Simulation summary

Q: What does DFT-r2SCAN give for ordered Hf0.5Zr0.5STe [P-3m1] (+1.5% biaxial strain in the (0001) plane, other dimensions held)?
A: The average DOS within approximately ±0.2 eV of the Fermi level is 0.271 states/eV per atom.

Q: What does DFT-HSE06 give for SnGeSi [C2/m] (-0.8% biaxial strain in the (100) plane)?
A: The computed bandgap is 0.5 eV.